Simulation summary

Compound	Symmetry	Theory	ΔE_f [eV atom⁻¹]
Ag₅Br₄F₂	C2/m, monoclinic	r2SCAN+rVV10	-0.61
Y₂CuSi	P2₁/m, monoclinic	DFT-r2SCAN	-0.59
Ba₂Rh₂Ga	R-3m, rhombohedral	r2SCAN+rVV10	-0.46
CaMg₃₀MnO₃₂	P4/mmm, tetragonal	r2SCAN+U	-3.00
NpO₂(IO₃)	Pna2₁, orthorhombic	DFT-r2SCAN	-1.81
ZrTiAsP	P-6m2, hexagonal	DFT-r2SCAN	-1.35
C₈H₇N₅O₂	P-1, triclinic	r2SCAN+rVV10	0.01
LaAuAl₂	Cmcm, orthorhombic	DFT-r2SCAN	-0.67
Zr4Sn	Imma	DFT-r2SCAN	-0.23
CrCoRh	Cmcm, orthorhombic	DFT-r2SCAN	0.06
Sc2Au4ZnAl	R-3m	DFT-r2SCAN	-0.69
LaPd15Bi4	P4/mmm	DFT-r2SCAN	-0.33